DFT results

Within DFT (LDA), Pb₂GeSi₅ [Cm, #8] (remark: doubtful: it includes the strain energy of another functional's geometry) is found to have a heat of formation of 0.29 eV atom⁻¹.
Within SevenNet-l3i5 (machine-learned potential), Zn₂ZrGeO₆ [R3, #146] is found to have a heat of formation of -2.00 eV atom⁻¹.